First-principles data

Formula, Case, Method, Remark, ΔEIS relative to a lone neutral passivated DB and HF gas [eV], E(TS) w.r.t. isolated passivated site (q = 0) + gas-phase HF [eV], "Reaction energy referenced to isolated reactants, with the products fully separated [eV]"
SiO2 on Si(001) (model 3), "Si dangling bond (backed by three Si, a centre of the Pb family) near the interface, 0.9 Å into the Si from interface 1, total charge 0, reaction: Si-H + HF → Si-F + H2", HISS, one path at one site in one model; not checked against measurements, -0.20, 1.57, -0.79